Simulation summary

4H-silicon carbide (P63mc, #186), W replacing Si, 4H phase, k-type Si position, uncharged defect, 2 unpaired e⁻ by DFT-HSE06 (remark: from a small supercell, whose images affect the defect strongly) -> d_W–C (3 nearest C) 2.01 angstrom, radial force constant k_r between W and each of its 3 nearest C neighbours 15.5 eV/Å², interatomic distance r(W–C) to the 4th closest C atom 2.07 angstrom, spring constant along the line from tungsten to the 4th closest carbon atom 11.6 eV/Å²